ZrNiAl-type LaPdSn by rev-vdW-DF2 (remark: doubtful: it includes the strain energy of another functional's geometry) -> E_form -0.88 eV/atom
orthorhombic Mo4Cr3 (Cmmm, #65), point defect W_{Mo} (14-fold site), 1 in 16 by r2SCAN -> mean density of states in a window of roughly ±0.4 eV centred on E_F 0.893 states/eV per atom
tetragonal MnFeAl (P4/nmm, #129) by MACE-MPA-0 (machine-learned potential) -> average volume per atom 12.0 Å³/atom
orthorhombic FeCoNi4 (Pmm2, #25) by r2SCAN+rVV10 -> magnetic moment per atom 1.27 μ_B/atom
monoclinic Au5Zn2Al2 (C2/m, #12) by r2SCAN -> smallest interatomic separation 2.654 Å
trigonal ordered Sn0.125Ge0.125Si0.75 (P3m1, #156), neutral point defect Ge_{i}, 32-atom cell by HSE06 -> calculated HOMO-LUMO energy gap ΔE_HL 0.000 eV
orthorhombic Y6Au5Sn (Cmmm, #65), neutral point defect V_{Y} (next to 7 Au, 1 Sn and 6 Y), 36-atom cell, from the pure elements by PBEsol -> E_f 1.57 eV
orthorhombic SrTa2O6 (Pnma, #62), point defect Ca_{Sr}, 1 in 4 by HSE06 -> length of lattice vector a 11.07 Å, b lattice parameter 7.604 Å, unit-cell parameter c 5.566 Å, average distance from the dopant site to its 8 nearest neighbors 2.541 Å, volumetric strain based on volume per atom -1.314 %
rhombohedral Sc6BiO12 (R-3, #148) by r2SCAN+D3(BJ)-ATM -> E_form -3.20 eV/atom
LaScPd2Ga2 (P-3m1), (10-10) surface, 11.5 Å film by PBEsol -> work function φ 4.40 eV
trigonal HfZrTaSe6 (P3m1, #156), point defect Te_{Se} (site 2 of 6), 1 in 24 by r2SCAN+D3(BJ) -> length of lattice vector a 3.684 Å, unit-cell parameter c 18.71 Å, average distance from the dopant site to its 3 nearest neighbors 2.850 Å, volumetric strain based on volume per atom 1.084 %
Sc2Mn2PbSi (Imma) by PBEsol -> mean density of states in a window of roughly ±0.4 eV centred on E_F 0.792 states/eV per atom, spin polarisation in the vicinity of the Fermi level -16.58 %, G_VRH 48.28 GPa, Hill Young's modulus E_H 125.5 GPa, highest Gamma-point phonon wavenumber of the calculated cell 337.7 1/cm, maximum spin magnetic moment on a single atom 2.206 Bohr magnetons
wurtzite AlN, point defect Br_{N}, 1 in 36 by r2SCAN -> ΔE_sub 9.88 eV
hexagonal Sc3SnN2 (P63/mmc, #194), point defect P_{N}, 1 in 12 by LDA -> mean density of states in a window of roughly ±0.4 eV centred on E_F 0.262 states/eV per atom
Rb2PdCl4F2 (C2/m), Co substituting for Pd, 1 in 4 by r2SCAN+rVV10 -> total spin moment per cell 3 Bohr magnetons, maximum spin magnetic moment on a single atom 2.550 Bohr magnetons
CrPd2Au6 (C2/m), (010) surface, 6.0 Å film by PBEsol (remark: not the ground state) -> magnetic moment per atom 0.48 μ_B/atom
rhombohedral HfTaC2 (R-3m, #166), neutral point defect V_{Hf}, 28-atom cell, from the pure elements by rev-vdW-DF2 (remark: doubtful: it includes the strain energy of another functional's geometry) -> E_f 6.64 eV
WSTe (Imm2), sheet, 2 layers by rVV10 -> cleavage energy E_cl 0.49 J m⁻²
Pd2Ni, (001) slab, about 12 Å thick ({110} on the underlying cubic axes), with Pt for the outermost Pd by r2SCAN -> magnetic moment per atom 0.61 μ_B/atom
orthorhombic Zr3N2 (Immm, #71) by r2SCAN -> average volume per atom 14.7 Å³/atom
monoclinic K2PdSe2 (C2/m, #12), point defect Cl_{Se}, 1 in 14 by HSE06 -> calculated largest energy gap near the Fermi level 1.426 eV, calculated HOMO-LUMO energy gap ΔE_HL 0.000 eV
tetragonal ZrCuSi2 (100) surface (P4/nmm, #129), 5.5 Å film by PET-OMAD-S (machine-learned potential) -> surface formation energy 2.04 J m⁻²
HfSn2S6, point defect Bi_{Sn} in a sheet, 1 in 8 by r2SCAN -> work function φ 6.75 eV
MoCu3Se4 (P-43m), neutral Cu-on-Se antisite, 32-atom cell by r2SCAN -> mean density of states in a window of roughly ±0.4 eV centred on E_F 0.572 states/eV per atom
monoclinic Au4Cu2Li2Zn (C2/m, #12) by HSE06 -> calculated VBM–CBM gap 0.00 eV
monoclinic IrPd3Ge2Si2 (Pm, #6), point defect Bi_{Ge} (site 1 of 2), 1 in 8 by PBEsol -> mean density of states in a window of roughly ±0.4 eV centred on E_F 0.274 states/eV per atom
MoPd6Zn (P4/mmm) by HSE06 -> mean density of states in a window of roughly ±0.4 eV centred on E_F 0.300 states/eV per atom
cubic Cd3SnTe4 (Pm-3m, #221) by MACE-MPA-0 (machine-learned potential) -> average volume per atom 29.7 Å³/atom
trigonal ordered In0.5Al1.5NAs (P3m1, #156) by PBEsol -> E_form -0.30 eV/atom
MgAgCl3 (P21/m), (010) surface, 13.0 Å film by HSE06 -> conduction band minimum below the vacuum level 3.08 eV
tetragonal YbNi2B2C (I4/mmm, #139) by r2SCAN+SOC (remark: doubtful: the average over energy may be far from the value at the Fermi level itself, and can even change the other way) -> mean density of states in a window of roughly ±0.4 eV centred on E_F 1.545 states/eV per atom
tetragonal Ti2NbCN2 (I4mm, #107) by PBEsol -> E_form -1.41 eV/atom